When Cs2Cd(SeO3)2 [R-3m] is calculated with HSE06, the formation energy is -1.27 eV per atom.